formula	case	method	remark	result
low-cristobalite SiO<sub>2</sub>(101) (single-silanol coverage: 4.9 nm⁻²)	band of the O-H stretch of OH bonded to Hf and Si (one mode per cell) at the reacting site after the step Hf-O-H* + SiMe3(NMe2) → Hf-O-SiMe3* + HNMe2 (earlier: HfCl4 binds at O-H and loses Cl as HCl, then H2O replaces the grafted group's Cl with OH, releasing HCl (three times)), computational cell 1.6 nm² in area	rev-vdW-DF2	another conformer than in r2SCAN+rVV10; the product may have lower forms	mean internuclear distance r of the bonds taking part in the stretch 0.978 Å
m-HfO<sub>2</sub>	Pd replacing Hf (Pd<sub>Hf</sub>), charge +2, spin 1, about C1 symmetry, nucleus: Hf with 7 O at 2.02 to 2.28 Å, 4.11 Å from the atom with the most spin	HSE	hardly checked against measurements for such a metal; the isotropic part lacks core polarization	isotropic component of the ¹⁷⁷Hf hyperfine tensor -9.47 MHz; ¹⁷⁷Hf anisotropic hyperfine parameter b (A∥ = a + 2b) -0.31 MHz